Calculated properties

With r²SCAN, we obtain for ZnAlAsSe [P3m1] a G of 37 GPa and an elastic modulus of 93 GPa.